Relaxed structures from a DFT study of the gas-phase protolysis W(NH2)3Br2 + NH3 → W(NH2)4Br + HBr

They can include metastable forms and fragments. Learned potentials proposed many of the starting structures.

A free molecule (1 Br, 8 H, 4 N and 1 W atoms, doublet), relaxed in ωB97X-D3(BJ):
14
pbc="F F F"
W 0.134 -0.16 -0.112
Br 1.357 -1.698 -1.743
N 1.891 0.502 0.412
H 2.048 1.391 0.862
H 2.744 0.074 0.083
N -0.788 0.624 -1.638
H -1.474 1.365 -1.607
H -0.616 0.311 -2.584
N -0.839 1.047 1.048
H -0.748 1.085 2.057
H -1.515 1.735 0.736
N -0.564 -1.777 0.723
H -0.24 -2.697 0.463
H -1.391 -1.803 1.3

The reactants' complex (2 Br, 9 H, 4 N and 1 W atoms, doublet), relaxed in ωB97X-D3(BJ):
16
pbc="F F F"
W -0.186 -0.281 0.151
Br -2.04 1.3 -0.444
Br 2.14 -1.189 0.398
N -1.197 -1.715 0.909
H -1.553 -2.49 0.369
H -1.433 -1.77 1.89
N -0.235 -0.997 -1.696
H 0.493 -1.568 -2.108
H -0.93 -0.75 -2.39
N 0.048 0.687 1.865
H 0.854 0.592 2.47
H -0.567 1.419 2.2
N 1.02 1.492 -0.8
H 0.988 2.296 -0.183
H 1.989 1.223 -0.942
H 0.607 1.75 -1.69
